Calculated properties

Task: estimate the r2SCAN+rVV10 result for the reaction AcOH → OAc* + H* (by O-H scission, opening one of the surface's Si-N bonds; AcOH = acetic acid) on β-Si3N4(0001) with 6.0 OH and 6.0 NH per nm² (1.50 nm² cell) (remark: the slab has a lower form).
Answer: length of the H-N bond created by the reaction, measured in the product 1.01 Å and length of the O-Si bond created by the reaction, measured in the product 1.72 Å